Simulation summary

molybdenum(IV) sulfide, S primary knock-on atom (PKA), 2H polytype, bonded to 3 Mo, 150-atom supercell at 0 K, r2SCAN+rVV10 lattice, recoil along [-1 0.24 0.76 0.03], 38° off a bond direction, passing 0.9 Å from the S atom 3.0 Å ahead / r2SCAN molecular dynamics (remark: not checked against measurements) / total formation energy of the relaxed defects left by a recoil of 18.8 eV: 6.01 eV / total formation energy of the relaxed defects left by a recoil of 20.6 eV: 6.62 eV
tungsten diselenide, W primary knock-on atom (PKA), 2H, 6-fold Se-coordinated PKA, 150 atoms, T = 0 K, r2SCAN+rVV10 lattice constants, PKA direction [-1 0.52 0.48 0.11] at 36° to a bond, impact parameter 0.9 Å on the W atom 3.2 Å ahead, one run, E_PKA = 51.4 eV / PBEsol on r2SCAN geometries (remark: not checked against measurements) / stored energy E_stored of the displacement damage after structural relaxation: 6.28 eV
antimony tritelluride, Sb primary knock-on atom (PKA), tetradymite structure, recoiling atom with 6 Te bonds, 140-atom supercell, 0 K, at the r2SCAN+rVV10 lattice, PKA moving along [-1 0.39 0.61 0.14], 19° from the nearest bond, trajectory line 1.0 Å from the Te atom 2.8 Å ahead, single trajectory, PKA energy 20.6 eV / PBEsol on r2SCAN geometries (remark: not checked against measurements) / stored energy E_stored of the displacement damage after structural relaxation: 0.88 eV
GaP [F-43m], recoiling Ga atom, bonded to 4 P, 144-atom cell at 0 K, kicked about 3° off [110], 38° from pointing at a bonded neighbour, on a line that passes 0.2 Å from the Ga atom 3.9 Å ahead, one trajectory after a recoil of 14.3 eV / RPBE on r2SCAN geometries (remark: not checked against measurements) / stored energy E_stored of the displacement damage after structural relaxation: 5.65 eV